First-principles data

According to r²SCAN ΔSCF on r²SCAN+rVV10 geometries, a surface Zr atom (bonded to 6 O, and to S of the adsorbate; 1.7 Å below the adsorbate-free surface's top heavy atom) beside reacted EtSH (split into C2H5S (on Zr) and H (on O)) on hydroxylated monoclinic ZrO2(-111) surface (4.5 bridging OH/nm²) (0.75 nm⁻² coverage) (remark: its lab check passed, but had no case like this; its calibration, in a metal, may not carry over; other products may be lower; less sure for a transition metal in a compound) has a binding energy E_b of the zirconium 3d5/2 level with respect to the vacuum level of the surface without adsorbates (calibrated to one measured line) of 185.89 eV.